DFT results

[HSE06//r²SCAN+rVV10] initially bare amorphous HfO2, after replacing 5.0 O per nm² by 2 Cl each, 1.20 nm² cell (remark: a rebuilt layer, which a real surface needn't reach; one patch of a glass that a learned potential made): vacuum potential energy step change from the unmodified surface, relative to the deep-slab potential = 1.51 eV
[HSE06//r²SCAN+rVV10] mixed H/Br-terminated Si(100)-(2×1), made from the one-H-per-dimer-atom surface by replacing 1.7 H per nm² with Br, 1.18 nm^2 surface supercell (remark: r2SCAN+rVV10 missed its lab check on level shifts): vacuum potential energy step change from the unmodified surface, relative to the deep-slab potential = 0.42 eV
[RPBE//r²SCAN+rVV10] α-quartz SiO2(0001) with 9.7 geminal silanols per nm², after replacing 0.7 OH per nm² by Cl, 1.44 nm² cell: vacuum potential energy step change from the unmodified surface, relative to the deep-slab potential = 0.00 eV
[RPBE//r²SCAN+rVV10] initially clean α-Al2O3(0001) after 1:2 replacement of oxygen by fluorine (7.3 O nm⁻² replaced), 1.37 nm^2 surface supercell (remark: a rebuilt layer, which a real surface needn't reach): vacuum potential energy step change from the unmodified surface, relative to the deep-slab potential = 2.64 eV